crystal, space group, system, theory, remark, result
PdPtNi2Ge2, P4mm, "Cu_Pd center, 1-in-4 replacement", DFT-r2SCAN, -, density of states within about 0.4 eV of the Fermi level 0.279 states/eV per atom
Cs2LiFeCl6, -, "(110) film, about 14 Å thick, with F for the outermost Cl", DFT (LDA), -, electron affinity 5.56 eV
Li2MnBr5, Cm, -, RS-DDH, doubtful, calculated widest gap near the Fermi level 2.281 eV
hexagonal YH3O3, -, "(10-10) face, film 10.8 angstroms in thickness", SCAN, -, calculated band gap 4.42 eV
MAX-phase Mo2GaC, -, "Bi_Mo center, 1-in-16 replacement", r²SCAN-L, -, density of states within about 0.4 eV of the Fermi level 0.613 states/eV per atom
Ir2PdSi2, P4/mbm, "(100) face, film 7.0 angstroms in thickness", HSEsol+SOC, -, density of states within about 0.2 eV of the Fermi level 0.359 states/eV per atom
AlHfNbO6, P4_2nm, -, GW (G0W0@r²SCAN), -, calculated smallest direct gap 4.160 eV
Y2Pt3CuGe4, P-4m2, "Y_Pt (q = 0) center (5-fold site), 30-atom cell, μ_i = μ_i(pure element)", r²SCAN+SOC, doubtful: it includes the strain energy of another functional's geometry, defect formation energy 2.88 eV
Fe2PtNi, R-3m, "(11-20) surface, 6.5 Å film", DFT-PBEsol, -, mean distance to the nearest neighbour 2.437 Å; distance between the film's outermost nuclei 5.368 Å; shortest distance between two atoms 2.309 Å
Y3RuAu2, P4/mmm, "Ru_Au (q = 0) center, 24-atom cell, μ_i = μ_i(pure element)", DFT-PBEsol, doubtful, defect formation energy 1.14 eV
Ti2Pt3Cu3, R32, -, DFT-PBEsol, -, elastic constant C33 312.9 GPa; elastic constant C44 61.03 GPa; Poisson's ratio (Hill average) 0.350; longitudinal speed of sound in a polycrystal 4.555 km/s; transverse speed of sound in a polycrystal 2.189 km/s; elastic Debye temperature 303.7 K
Sc4AuZnGa2, R-3m, "V_Ga (q = 0) center, 32-atom cell, μ_i = μ_i(pure element)", DFT-r2SCAN, -, defect formation energy 1.98 eV
Au6Ag5In, Immm, -, AM05, -, density of states within about 0.4 eV of the Fermi level 0.277 states/eV per atom
VNi2Ge, P2_1/m, "(010) face, film 7.6 angstroms in thickness", DFT-PBEsol, -, surface energy 2.01 J/m²
SrWO4, C2/c, "Pt_W center, 1-in-4 replacement", DFT-r2SCAN, -, net spin moment of the cell 2 μB; largest spin moment on one atom 0.576 μB
ZrNi8Zn3, P3m1, "Al_Zn center (next to 12 Ni, 1 Zn and 3 Zr), 1-in-9 replacement", N12, -, density of states within about 0.4 eV of the Fermi level 0.949 states/eV per atom
PtPd2Ge4, R-3m, "Au_Pt center, 1-in-4 replacement", DFT-r2SCAN, -, substitution energy 1.11 eV
Ge2As2Te5, P-3m1, "Re_Ge center, Re doping level: 25%", rev-vdW-DF2, -, lattice constant a 4.121 Å; lattice constant c 16.51 Å; mean distance from the doped site to its 6 nearest neighbours 2.746 Å; change in volume per atom -2.335 %
TiSi2C3, P3m1, "(11-20) face, film 9.4 angstroms in thickness", vdW-DF3-opt1, -, calculated band gap 0.70 eV
MgMnAu14, P4/mmm, "O_i (q = 0) center, 32-atom simulation cell", r²SCAN+rVV10, -, density of states within about 0.4 eV of the Fermi level 0.285 states/eV per atom; spin polarisation near the Fermi level -6.91 %
Hg2SiTe4, I-42m, "(101) surface, 16.7 Å film", HISS, doubtful: it includes the strain energy of another functional's geometry, surface energy 0.14 J/m²
Hf3SiN, Cmcm, "(110) face, film 12.9 angstroms in thickness", r²SCAN+SOC, -, work function 3.71 eV
Fe2Co3, R-3m, "(0001) face, film 4.0 angstroms in thickness", WC, doubtful: it includes the strain energy of another functional's geometry, surface energy 2.99 J/m²
MgGa5, R32, "V_Ga (q = 0) center (next to 10 Ga and 2 Mg), 24-atom simulation cell", OFR2, -, density of states within about 0.4 eV of the Fermi level 0.384 states/eV per atom
La3TiAl2O9, Cmmm, "V_Al (q = 0) center, 30-atom cell, μ_i = μ_i(pure element)", DFT-PBEsol, -, defect formation energy 5.92 eV
GaAl6As6Sb, Cm, "V_As (q = 0) center (site 4 of 6), 42-atom simulation cell", DFT-HSE06, -, calculated widest gap near the Fermi level 0.419 eV; calculated gap between filled and empty levels 0.000 eV
La6In2CN, Fm-3m, -, PET-OMat-S (machine-learned potential), -, volume 28.0 Å³ per atom
ErSeO3Cl, Pnma, "(010) face, film 10.4 angstroms in thickness", DFT-PBEsol, -, net moment 0.50 μB per atom
Ba2SrMg, P4/mmm, "(110) face, film 9.2 angstroms in thickness", DFT-PBEsol, -, surface energy 0.42 J/m²
Ta3MoN4, P2/m, "(110) face, film 7.5 angstroms in thickness", DFT-PBEsol, -, calculated band gap 0.00 eV
SrBiVO5, P-1, "Cl substituting for O (site 3 of 5), 1 in 20", DFT-HSE06, -, calculated widest gap near the Fermi level 2.279 eV; calculated gap between filled and empty levels 1.580 eV; net spin moment of the cell 1 μB; largest spin moment on one atom 0.168 μB
Mo2CSi, P-6m2, "(11-20) face, film 8.9 angstroms in thickness", HISS, -, work function 4.32 eV